compound & symmetry & method & result \\
\hline
zirconium iridium nitride (Zr$_{6}$Ir$_{2}$N) & P2$_{1}$/c & r²SCAN & volume per atom 19.5 Å³/atom \\
Cs2MnSnBr6 & Fm-3m & r2SCAN+U+rVV10 & Cs 5p orbital occupancy per atom 6.0; barycentre of the filled part of the Cs 5p band referenced to the valence band edge E$_{v}$ -7.88 eV; Mn 3d orbital occupancy per atom 5.2; barycentre of the filled part of the Mn 3d band referenced to the valence band edge E$_{v}$ -3.95 eV; Sn 5s orbital occupancy per atom 1.9; barycentre of the filled part of the Sn 5s band referenced to the valence band edge E$_{v}$ -5.19 eV \\
zirconium ruthenium silicide (ZrRuSi) & Pnma & r²SCAN & reflectance at a wavelength of 450 nm 48 %; reflectance at a wavelength of 550 nm 50 %; reflectance at a wavelength of 633 nm 51 %; reflectance at a wavelength of 650 nm 51 % \\
thallium magnesium rhodium fluoride (Tl$_{2}$MgRh$_{3}$F$_{12}$) & R$\bar{3}$m & r²SCAN & E$_{form}$ -2.12 eV per atom \\
TmPt2B & P6222 & r²SCAN & Tm-5d N(E$_{F}$) per eV per Tm atom 0.38; Pt-5d N(E$_{F}$) per eV per Pt atom 0.072; B-2p N(E$_{F}$) per eV per B atom 0.10 \\
intermetallic Ti$_{3}$AuAl$_{2}$ & P4/mmm & r²SCAN & volume per atom 16.4 Å³/atom \\
scandium molybdenum germanide (Sc$_{3}$Mo$_{2}$Ge$_{4}$) & Pnma & r²SCAN & mean Bader basin volume V$_{Bader}$ of Sc 11.2 Å3; mean Bader basin volume V$_{Bader}$ of Mo 17.9 Å3; mean Bader basin volume V$_{Bader}$ of Ge 21.5 Å3 \\
ordered Cd$_{0.8}$Zn$_{0.2}$O & R3m & r²SCAN & ab-plane effective electron mass 0.071 m0; effective electron mass in the c direction 0.079 m0 \\
thallium neptunium tin sulfide (Tl$_{3}$NpSn$_{2}$S$_{6}$) & C2/m & r2SCAN+rVV10 & volume per atom 26.1 Å³/atom \\
Na3Sc2RuO6 & C2/m & r²SCAN & electron effective mass along an axis tilted 4 degrees from [101] 9.5 m0; conduction-band effective mass along b 27 m0; electron effective mass along an axis tilted 7 degrees from [10$\bar{1}$] 34 m0 \\
intermetallic Y$_{2}$Au$_{15}$In$_{2}$ & R$\bar{3}$m & r²SCAN & volume per atom 20.0 Å³/atom \\
CaCoGa2 & R-3m & r²SCAN & magnetization M 0.00 μB/atom \\